| formula | system | theory | remark | result |
|---|---|---|---|---|
| amorphous InGaZnO4 | Nb on Zn's site | HSE06 | this method failed its lab check; a learned potential made the glass; only 2 of 6 sites gave a value | CTL standard deviation across sites, (+3/+2), relative to E_VBM 0.29 eV; CTL standard deviation across sites, (+2/+1), relative to E_VBM 0.52 eV |
| O75W25 glass | H_i defect | HSE06 | this method failed its lab check; a learned potential made the glass; the carrier often lies away from the defect | CTL standard deviation across sites, (+1/0), relative to E_VBM 0.22 eV; CTL standard deviation across sites, (0/-1), relative to E_VBM 0.18 eV; CTL standard deviation across sites, (+1/-1), relative to E_VBM 0.17 eV |
| amorphous SiO2 | Zn on Si's site | HSE06 | this method failed its lab check; a learned potential made the glass; HSE06 spreads holes too much in silica | CTL standard deviation across sites, (0/-1), relative to E_VBM 0.33 eV |
| O66.67Zr33.33 glass | Co_i defect | HSE06 | this method failed its lab check; a learned potential made the glass | CTL standard deviation across sites, (+4/+3), relative to E_VBM 0.46 eV; CTL standard deviation across sites, (+4/+2), relative to E_VBM 0.14 eV |